{"formula": "α-Al2O3", "sg": "R-3c", "case": "Sc on Al's site, charge -1, spin 1/2, about C1 symmetry, nucleus: O with 3 Al at 1.81 to 1.95 Å and 1 Sc at 2.19 Å, 2.19 Å from the atom with the most spin, the 3rd highest in isotropic coupling's size of 3 such", "xc": "HSE06", "¹⁷O A-tensor eigenvalue of smallest magnitude [MHz]": -4.36, "¹⁷O HFC principal value Aii (second largest in magnitude) [MHz]": -4.84, "¹⁷O HFC principal value Aii (greatest in magnitude) [MHz]": -8.89, "core spin-polarisation contribution to A_iso(¹⁷O) [MHz]": 0.44}
{"formula": "ferroelectric orthorhombic HfO2", "case": "nearest-neighbor Mg_{Hf}–Ta_{Hf} pair, charge -2, spin 1/2, about C1 symmetry, nucleus: O with 2 Hf at 2.04 to 2.11 Å and 1 Ta at 2.13 Å, 2.13 Å from the atom with the most spin", "xc": "HSE06", "remark": "the electron may be partly the host's own", "¹⁷O A-tensor eigenvalue of smallest magnitude [MHz]": 1.04, "¹⁷O HFC principal value Aii (second largest in magnitude) [MHz]": 2.02, "¹⁷O HFC principal value Aii (greatest in magnitude) [MHz]": -9.26, "core spin-polarisation contribution to A_iso(¹⁷O) [MHz]": 1.55}